1. second intermediate in the aqueous cleavage of the Hf-O bond of Hf(OH)2F-OHf(OH)3 (a cluster model of HfO2) by H2O2 (keeping its O-O bond), 3 further explicit waters, etchant at 1 mol/L, a path on which the metal first binds the new group; at this point: with the bond whole and a new group other than water on the metal: B3LYP-D4/C-PCM Hf-O distance (bond to the leaving group) 2.174 Å
2. product complex in the Hf(CH₃O)₃(SiH₃) + CH₃OH silylation channel of the gas-phase Hf(CH₃O)₄ + SiH₄ reaction, singlet spin state: ωB97X-D3(BJ) Hf-O distance (bond that the reaction breaks) 2.35 Å, Hf-O Mayer bond order (bond that the reaction breaks) 0.29, H-Si distance (bond that the reaction breaks) 3.75 Å, H-Si Mayer bond order (bond that the reaction breaks) 0.00, Hf-Si distance (bond that the reaction forms) 2.75 Å, Hf-Si Mayer bond order (bond that the reaction forms) 0.86